DFT results

## Ba$_{2}$RhCu (P6$_{3}$/mmc)
r²SCAN+rVV10 results
ε$_{2}$ at 0.5 eV excluding the intraband (Drude) term: 49
ε$_{2}$ at 0.75 eV excluding the intraband (Drude) term: 34
ε$_{2}$ at 1 eV excluding the intraband (Drude) term: 22
ε$_{2}$ at 1.25 eV excluding the intraband (Drude) term: 11
ε$_{2}$ at 1.5 eV excluding the intraband (Drude) term: 12
ε$_{2}$ at 2 eV excluding the intraband (Drude) term: 12

## CsTaNiS3 (P21/m)
r2SCAN results
ε$_{2}$ at 3 eV excluding the intraband (Drude) term: 5.7
ε$_{2}$ at 5 eV excluding the intraband (Drude) term: 5.0

## Zr2Rh2Zn (Immm)
r2SCAN results
ε$_{2}$ at 3 eV excluding the intraband (Drude) term: 17
ε$_{2}$ at 5 eV excluding the intraband (Drude) term: 10

## CaPd$_{5}$Au$_{7}$ (Imm2)
r2SCAN results
ε$_{2}$ at 3 eV excluding the intraband (Drude) term: 11
ε$_{2}$ at 5 eV excluding the intraband (Drude) term: 5.0

## Mg$_{6}$Rh$_{2}$Ag (P4$_{2}$/mnm)
r2SCAN results
ε$_{2}$ at 0.5 eV excluding the intraband (Drude) term: 79
ε$_{2}$ at 0.75 eV excluding the intraband (Drude) term: 57
ε$_{2}$ at 1 eV excluding the intraband (Drude) term: 37
ε$_{2}$ at 1.25 eV excluding the intraband (Drude) term: 22
ε$_{2}$ at 1.5 eV excluding the intraband (Drude) term: 14
ε$_{2}$ at 2 eV excluding the intraband (Drude) term: 12

## K$_{3}$In$_{2}$Bi$_{2}$ (Immm)
r²SCAN+rVV10 results
ε$_{2}$ at 3 eV excluding the intraband (Drude) term: 11
ε$_{2}$ at 5 eV excluding the intraband (Drude) term: 3.6

## TaFeIrZn (F-43m)
r2SCAN results
ε$_{2}$ at 3 eV excluding the intraband (Drude) term: 20
ε$_{2}$ at 5 eV excluding the intraband (Drude) term: 11

## SrMgCu$_{2}$Ga$_{2}$ (P$\bar{3}$m1)
r2SCAN results
ε$_{2}$ at 0.5 eV excluding the intraband (Drude) term: 17
ε$_{2}$ at 0.75 eV excluding the intraband (Drude) term: 30
ε$_{2}$ at 1 eV excluding the intraband (Drude) term: 26
ε$_{2}$ at 1.25 eV excluding the intraband (Drude) term: 12
ε$_{2}$ at 1.5 eV excluding the intraband (Drude) term: 13
ε$_{2}$ at 2 eV excluding the intraband (Drude) term: 19

## Ti3Mn2Pd (P4/mmm)
r2SCAN results
ε$_{2}$ at 0.5 eV excluding the intraband (Drude) term: 40
ε$_{2}$ at 0.75 eV excluding the intraband (Drude) term: 45
ε$_{2}$ at 1 eV excluding the intraband (Drude) term: 47
ε$_{2}$ at 1.25 eV excluding the intraband (Drude) term: 43
ε$_{2}$ at 1.5 eV excluding the intraband (Drude) term: 32
ε$_{2}$ at 2 eV excluding the intraband (Drude) term: 29

## Y$_{5}$Ag$_{4}$Ga (P4/mmm)
r2SCAN results
ε$_{2}$ at 3 eV excluding the intraband (Drude) term: 7.7
ε$_{2}$ at 5 eV excluding the intraband (Drude) term: 4.9

## YGa2Si (P4/mmm)
r2SCAN results
ε$_{2}$ at 0.5 eV excluding the intraband (Drude) term: 84
ε$_{2}$ at 0.75 eV excluding the intraband (Drude) term: 81
ε$_{2}$ at 1 eV excluding the intraband (Drude) term: 45
ε$_{2}$ at 1.25 eV excluding the intraband (Drude) term: 27
ε$_{2}$ at 1.5 eV excluding the intraband (Drude) term: 24
ε$_{2}$ at 2 eV excluding the intraband (Drude) term: 25

## La6RhSe5 (C2/m)
r²SCAN+rVV10 results
ε$_{2}$ at 0.5 eV excluding the intraband (Drude) term: 47
ε$_{2}$ at 0.75 eV excluding the intraband (Drude) term: 38
ε$_{2}$ at 1 eV excluding the intraband (Drude) term: 26
ε$_{2}$ at 1.25 eV excluding the intraband (Drude) term: 14
ε$_{2}$ at 1.5 eV excluding the intraband (Drude) term: 6.1
ε$_{2}$ at 2 eV excluding the intraband (Drude) term: 4.3

## V$_{12}$Rh$_{3}$Si (Pmmm)
r2SCAN results
ε$_{2}$ at 3 eV excluding the intraband (Drude) term: 18
ε$_{2}$ at 5 eV excluding the intraband (Drude) term: 10

## Ca2Rh3GaGe4 (P-4m2)
r2SCAN results
ε$_{2}$ at 0.5 eV excluding the intraband (Drude) term: 83
ε$_{2}$ at 0.75 eV excluding the intraband (Drude) term: 50
ε$_{2}$ at 1 eV excluding the intraband (Drude) term: 36
ε$_{2}$ at 1.25 eV excluding the intraband (Drude) term: 25
ε$_{2}$ at 1.5 eV excluding the intraband (Drude) term: 17
ε$_{2}$ at 2 eV excluding the intraband (Drude) term: 10

## WMo9 (P4/mmm)
r2SCAN results
ε$_{2}$ at 3 eV excluding the intraband (Drude) term: 25
ε$_{2}$ at 5 eV excluding the intraband (Drude) term: 22

## Zr$_{5}$Pd (P4/mmm)
r2SCAN results
ε$_{2}$ at 3 eV excluding the intraband (Drude) term: 14
ε$_{2}$ at 5 eV excluding the intraband (Drude) term: 8.7

## Ag$_{2}$ZnIn (P4mm)
r2SCAN results
ε$_{2}$ at 3 eV excluding the intraband (Drude) term: 11
ε$_{2}$ at 5 eV excluding the intraband (Drude) term: 2.3

## La$_{3}$Pt$_{2}$Sn$_{7}$ (Cmmm)
r2SCAN results
ε$_{2}$ at 0.5 eV excluding the intraband (Drude) term: 45
ε$_{2}$ at 0.75 eV excluding the intraband (Drude) term: 40
ε$_{2}$ at 1 eV excluding the intraband (Drude) term: 35
ε$_{2}$ at 1.25 eV excluding the intraband (Drude) term: 37
ε$_{2}$ at 1.5 eV excluding the intraband (Drude) term: 32
ε$_{2}$ at 2 eV excluding the intraband (Drude) term: 22

## SrTiNiP$_{2}$ (I$\bar{4}$m2)
r2SCAN results
ε$_{2}$ at 3 eV excluding the intraband (Drude) term: 9.9
ε$_{2}$ at 5 eV excluding the intraband (Drude) term: 8.9

## ScTaRu (Cmcm)
r2SCAN results
ε$_{2}$ at 3 eV excluding the intraband (Drude) term: 16
ε$_{2}$ at 5 eV excluding the intraband (Drude) term: 13

## SrYBi (I4/mmm)
r²SCAN+rVV10 results
ε$_{2}$ at 3 eV excluding the intraband (Drude) term: 13
ε$_{2}$ at 5 eV excluding the intraband (Drude) term: 7.7

## NbPd2Ge3 (Pmc21)
r2SCAN results
ε$_{2}$ at 3 eV excluding the intraband (Drude) term: 16
ε$_{2}$ at 5 eV excluding the intraband (Drude) term: 12

## SrIrInGa (R3m)
r2SCAN results
ε$_{2}$ at 0.5 eV excluding the intraband (Drude) term: 18
ε$_{2}$ at 0.75 eV excluding the intraband (Drude) term: 43
ε$_{2}$ at 1 eV excluding the intraband (Drude) term: 42
ε$_{2}$ at 1.25 eV excluding the intraband (Drude) term: 35
ε$_{2}$ at 1.5 eV excluding the intraband (Drude) term: 22
ε$_{2}$ at 2 eV excluding the intraband (Drude) term: 13

## Fe$_{5}$IrPt$_{2}$ (I4/mmm)
r2SCAN results
ε$_{2}$ at 0.5 eV excluding the intraband (Drude) term: 53
ε$_{2}$ at 0.75 eV excluding the intraband (Drude) term: 34
ε$_{2}$ at 1 eV excluding the intraband (Drude) term: 31
ε$_{2}$ at 1.25 eV excluding the intraband (Drude) term: 26
ε$_{2}$ at 1.5 eV excluding the intraband (Drude) term: 23
ε$_{2}$ at 2 eV excluding the intraband (Drude) term: 21

## SrCuZnGa$_{2}$ (I$\bar{4}$m2)
r2SCAN results
ε$_{2}$ at 3 eV excluding the intraband (Drude) term: 12
ε$_{2}$ at 5 eV excluding the intraband (Drude) term: 5.9

## Zr$_{2}$Rh$_{5}$InB$_{2}$ (P4/mbm)
r2SCAN results
ε$_{2}$ at 3 eV excluding the intraband (Drude) term: 16
ε$_{2}$ at 5 eV excluding the intraband (Drude) term: 13

## Sc$_{4}$PNS$_{2}$ (P2/m)
r2SCAN results
ε$_{2}$ at 0.5 eV excluding the intraband (Drude) term: 34
ε$_{2}$ at 0.75 eV excluding the intraband (Drude) term: 13
ε$_{2}$ at 1 eV excluding the intraband (Drude) term: 8.6
ε$_{2}$ at 1.25 eV excluding the intraband (Drude) term: 7.5
ε$_{2}$ at 1.5 eV excluding the intraband (Drude) term: 5.3
ε$_{2}$ at 2 eV excluding the intraband (Drude) term: 3.8

## KHg2F6 (C2/m)
r²SCAN+rVV10 results
ε$_{2}$ at 3 eV excluding the intraband (Drude) term: 0.17
ε$_{2}$ at 5 eV excluding the intraband (Drude) term: 0.54

## LuIrSi (Pnma)
r2SCAN results
ε$_{2}$ at 0.5 eV excluding the intraband (Drude) term: 14
ε$_{2}$ at 0.75 eV excluding the intraband (Drude) term: 23
ε$_{2}$ at 1 eV excluding the intraband (Drude) term: 23
ε$_{2}$ at 1.25 eV excluding the intraband (Drude) term: 20
ε$_{2}$ at 1.5 eV excluding the intraband (Drude) term: 17
ε$_{2}$ at 2 eV excluding the intraband (Drude) term: 13

## Sc4MgZn3 (P4/mmm)
r2SCAN results
ε$_{2}$ at 3 eV excluding the intraband (Drude) term: 9.2
ε$_{2}$ at 5 eV excluding the intraband (Drude) term: 8.2

## Sc$_{4}$PdPt$_{2}$Zn (R$\bar{3}$m)
r2SCAN results
ε$_{2}$ at 0.5 eV excluding the intraband (Drude) term: 77
ε$_{2}$ at 0.75 eV excluding the intraband (Drude) term: 39
ε$_{2}$ at 1 eV excluding the intraband (Drude) term: 19
ε$_{2}$ at 1.25 eV excluding the intraband (Drude) term: 10
ε$_{2}$ at 1.5 eV excluding the intraband (Drude) term: 7.3
ε$_{2}$ at 2 eV excluding the intraband (Drude) term: 5.5

## ScPdPt (Cmcm)
r2SCAN results
ε$_{2}$ at 0.5 eV excluding the intraband (Drude) term: 48
ε$_{2}$ at 0.75 eV excluding the intraband (Drude) term: 46
ε$_{2}$ at 1 eV excluding the intraband (Drude) term: 31
ε$_{2}$ at 1.25 eV excluding the intraband (Drude) term: 24
ε$_{2}$ at 1.5 eV excluding the intraband (Drude) term: 19
ε$_{2}$ at 2 eV excluding the intraband (Drude) term: 16